DFT results

According to r2SCAN, wurtzite GaN with Gd on 33.3% of the cation sites (stress-free, one quasi-random Ga32Gd16N48 cell, single domain) (remark: the same calculation in r2SCAN+rVV10 missed its lab check) has a d33 piezoelectric coefficient of 13.1 pm/V, a d31 piezoelectric coefficient of -6.2 pm/V, a d15 piezoelectric coefficient of -6.1 pm/V and a substrate-clamped piezoelectric response d33,f along c of 6.83 pm/V. According to ωB97X-D3(BJ), the gas-phase oxidative-addition TS for Ru(CO)₄ + NH₃ → RuH(NH₂)(CO)₄ (singlet reaction channel) has an abs(ν_imag) of 1294 cm⁻¹ and a Hirshfeld group charge Q of the atoms originating from the first reactant of 0.16 e.